a-InGaZnO₄ (low density, 5.53 g/cc), O atom (bonded to 1 In and 2 Ga at 1.84 to 2.50 Å), no defects, quench #6
functional: r2SCAN with semicore states
remark: such values missed their lab check; a learned potential made the glass; the sign means little, as η is near 1
¹⁷O C_Q: -4.94 MHz

amorphous multicomponent oxide with In, Ga and Zn cations in a mole ratio of 2:1:1, O atom (bonded to 1 In, 1 Ga and 1 Zn; 3.54 Å from the defect) at an O vacancy (charge 0; the missing O was bonded to 3 In and 1 Zn; nearest metals Zn at 1.7 Å, In at 1.8 Å, In at 2.2 Å, In at 2.6 Å and Zn at 3.5 Å)
functional: r2SCAN
remark: such values missed their lab check; a learned potential made the glass
¹⁷O C_Q: 5.42 MHz
EFG asymmetry parameter η: 0.12

amorphous In-Ga-Zn oxide (In:Ga:Zn = 2:1:3), O atom (bonded to 3 In and 1 Zn; to 2 In and 2 Zn without the defect; 3.05 Å from the defect) at interstitial H (charge +1; as a hydroxyl; nearest metals Zn at 2.5 Å, In at 2.7 Å, In at 2.7 Å, In at 2.7 Å and Zn at 2.9 Å)
functional: LAK on r2SCAN geometries
remark: such values missed their lab check; a learned potential made the glass; includes a lasting rearrangement of the glass
¹⁷O C_Q: 1.79 MHz

amorphous In-Ga-Zn oxide (In:Ga:Zn = 2:2:1), O atom (bonded to 3 In and 1 Zn at 2.09 to 2.26 Å), defect-free, quenched sample 4
functional: r2SCAN
remark: such values missed their lab check; a learned potential made the glass; the sign means little, as η is near 1
¹⁷O C_Q: -1.88 MHz
EFG asymmetry parameter η: 0.94

amorphous multicomponent oxide with In, Ga and Zn cations in a mole ratio of 4:2:3, O atom (neighbours In at 2.07 Å (which has 6 O), In at 2.08 Å (5 O), In at 2.19 Å (3 O); 3.32 Å from the defect) at an O vacancy holding one H (charge -1; as H on metal; the missing O was bonded to 3 In; nearest metals In at 1.4 Å, In at 2.1 Å, In at 2.3 Å, Zn at 2.9 Å and Zn at 3.3 Å)
functional: LAK on r2SCAN geometries
remark: such values missed their lab check; a learned potential made the glass; it may ionize in a larger cell; metals trap two of the electrons, and in HSE06 such forms are almost never as stable as charge +1; the sign means little, as η is near 1
¹⁷O C_Q: -4.13 MHz
EFG asymmetry parameter η: 0.97

amorphous In-Ga-Zn oxide (In:Ga:Zn = 3:1:2), O atom (bonded to 4 In; 2.60 Å from the defect) at an O vacancy holding one H (charge -1; as H on metal; the missing O was bonded to 4 In; nearest metals In at 1.9 Å, In at 2.0 Å, In at 2.3 Å, In at 2.3 Å and Ga at 3.5 Å)
functional: LAK on r2SCAN geometries
remark: such values missed their lab check; a learned potential made the glass; metals trap two of the electrons, and in HSE06 such forms are almost never as stable as charge +1; the sign means little, as η is near 1
¹⁷O C_Q: 1.73 MHz

amorphous multicomponent oxide with In, Ga and Zn cations in a mole ratio of 1:3:6, O atom (bonded to 1 In, 1 Ga and 1 Zn at 1.80 to 2.11 Å), no defects, quench #1
functional: LAK on r2SCAN geometries
remark: such values missed their lab check; a learned potential made the glass
¹⁷O C_Q: 5.31 MHz

amorphous In₂O₃, O atom (bonded to 3 In at 2.06 to 2.21 Å), no defects, quench #4
functional: HSE06 on r2SCAN geometries
remark: such values missed their lab check; a learned potential made the glass
¹⁷O C_Q: 5.01 MHz

amorphous multicomponent oxide with In, Ga and Zn cations in a mole ratio of 5:1:3, O atom (bonded to 3 In; 3.93 Å from the defect) at interstitial H (charge +1; as a hydroxyl; nearest metals Zn at 2.3 Å, In at 2.6 Å, In at 2.7 Å, In at 2.8 Å and In at 2.9 Å)
functional: LAK on r2SCAN geometries
remark: such values missed their lab check; a learned potential made the glass
¹⁷O C_Q: 4.66 MHz

amorphous multicomponent oxide with In, Ga and Zn cations in a mole ratio of 1:1:2, O atom (bonded to 1 In, 1 Ga and 1 Zn; 3.29 Å from the defect) at an O vacancy (charge 0; the missing O was bonded to 2 Ga and 1 Zn; nearest metals Ga at 1.5 Å, Ga at 1.8 Å, Ga at 3.2 Å, Zn at 3.3 Å and Zn at 3.4 Å)
functional: r2SCAN
remark: such values missed their lab check; a learned potential made the glass; includes a lasting rearrangement of the glass
¹⁷O C_Q: 4.99 MHz
EFG asymmetry parameter η: 0.41

amorphous multicomponent oxide with In, Ga and Zn cations in a mole ratio of 1:3:2, O atom (bonded to 2 Ga and 1 Zn at 1.84 to 1.96 Å), no defects, quench #4
functional: LAK on r2SCAN geometries
remark: such values missed their lab check; a learned potential made the glass
¹⁷O C_Q: 5.32 MHz

non-crystalline In-Zn oxide of metal composition In:Zn = 5:1, O atom (bonded to 3 In and 1 Zn; 3.67 Å from the defect) at interstitial H (charge +1; as a hydroxyl; nearest metals In at 2.4 Å, Zn at 2.5 Å, In at 2.6 Å, Zn at 2.9 Å and In at 3.2 Å)
functional: LAK on r2SCAN geometries
remark: such values missed their lab check; a learned potential made the glass
¹⁷O C_Q: 2.51 MHz